Calculated properties

Compound	Space group	Method	Remark	Formation energy [eV/atom]
CsRbCa2As2	P4mm	DFT (r2SCAN)	-	-1.1
AlHfZn4	P6/mmm	hybrid DFT (HSE06)	doubtful: it includes the strain energy of another functional's geometry	-0.2
HfZrNi$_{2}$ intermetallic	Amm2, no. 38	DFT (r2SCAN)	-	-0.5
AlBiSe$_{2}$ (aluminum bismuth selenide)	C2/c, no. 15	SCAN+rVV10	doubtful: it includes the strain energy of another functional's geometry	-0.6